When an isolated system of one neutral palladium atom and one neutral silver atom (lowest electronic state found, classical scattering, repulsive part of the potential, vs. center-of-mass energy) is calculated with scalar-relativistic Hartree-Fock (remark: not checked against measurements), the diffusion cross-section Q⁽¹⁾ at E = 100 eV is 5.18 Å², the diffusion cross-section Q⁽¹⁾ at E = 300 eV is 3.28 Å², the diffusion cross-section Q⁽¹⁾ at E = 1000 eV is 1.86 Å² and the diffusion cross-section Q⁽¹⁾ at E = 3000 eV is 1.03 Å².
We ran scalar-relativistic Hartree-Fock on an isolated system of one neutral fluorine atom and one neutral bismuth atom (lowest electronic state found, classical scattering, repulsive part of the potential, vs. center-of-mass energy) (remark: not checked against measurements) and found that its diffusion cross-section Q⁽¹⁾ at E = 100 eV is 3.60 Å², its diffusion cross-section Q⁽¹⁾ at E = 300 eV is 2.19 Å², its diffusion cross-section Q⁽¹⁾ at E = 1000 eV is 1.12 Å² and its diffusion cross-section Q⁽¹⁾ at E = 3000 eV is 0.543 Å².
When an isolated system of one neutral lithium atom and one neutral tantalum atom (lowest electronic state found, classical scattering, repulsive part of the potential, vs. center-of-mass energy) is calculated with scalar-relativistic PBE0 (remark: not checked against measurements), the diffusion cross-section Q⁽¹⁾ at E = 100 eV is 2.10 Å², the diffusion cross-section Q⁽¹⁾ at E = 300 eV is 1.13 Å², the diffusion cross-section Q⁽¹⁾ at E = 1000 eV is 0.511 Å² and the diffusion cross-section Q⁽¹⁾ at E = 3000 eV is 0.216 Å².
When an isolated pair of neutral Se and La atoms (lowest electronic state found, classical scattering by the repulsive part of the potential, by centre-of-mass energy) is calculated with scalar-relativistic MP2 (remark: not checked against measurements; less sure, as one determinant describes the pair poorly), the diffusion cross-section Q⁽¹⁾ at E = 100 eV is 5.40 Å², the diffusion cross-section Q⁽¹⁾ at E = 300 eV is 3.33 Å², the diffusion cross-section Q⁽¹⁾ at E = 1000 eV is 1.80 Å² and the diffusion cross-section Q⁽¹⁾ at E = 3000 eV is 0.945 Å².
When an isolated system of one neutral chlorine atom and one neutral copper atom (lowest electronic state found, classical scattering, repulsive part of the potential, vs. center-of-mass energy) is calculated with scalar-relativistic ωB97M-V (remark: not checked against measurements), the diffusion cross-section Q⁽¹⁾ at E = 100 eV is 2.99 Å², the diffusion cross-section Q⁽¹⁾ at E = 300 eV is 1.80 Å², the diffusion cross-section Q⁽¹⁾ at E = 1000 eV is 0.963 Å² and the diffusion cross-section Q⁽¹⁾ at E = 3000 eV is 0.459 Å².
When an isolated pair of neutral In and Te atoms (lowest electronic state found, classical scattering by the repulsive part of the potential, by centre-of-mass energy) is calculated with scalar-relativistic MP2 (remark: not checked against measurements), the diffusion cross-section Q⁽¹⁾ at E = 100 eV is 5.51 Å² and the diffusion cross-section Q⁽¹⁾ at E = 300 eV is 3.63 Å².
We ran scalar-relativistic ωB97M-V on an isolated pair of neutral Zr and Pd atoms (lowest electronic state found, classical scattering by the repulsive part of the potential, by centre-of-mass energy) (remark: not checked against measurements) and found that its diffusion cross-section Q⁽¹⁾ at E = 100 eV is 4.58 Å², its diffusion cross-section Q⁽¹⁾ at E = 300 eV is 3.03 Å², its diffusion cross-section Q⁽¹⁾ at E = 1000 eV is 1.77 Å² and its diffusion cross-section Q⁽¹⁾ at E = 3000 eV is 0.942 Å².
We ran scalar-relativistic PBE0 on an isolated system of one neutral bromine atom and one neutral tungsten atom (lowest electronic state found, classical scattering, repulsive part of the potential, vs. center-of-mass energy) (remark: not checked against measurements) and found that its diffusion cross-section Q⁽¹⁾ at E = 100 eV is 4.92 Å², its diffusion cross-section Q⁽¹⁾ at E = 300 eV is 3.15 Å², its diffusion cross-section Q⁽¹⁾ at E = 1000 eV is 1.76 Å² and its diffusion cross-section Q⁽¹⁾ at E = 3000 eV is 0.982 Å².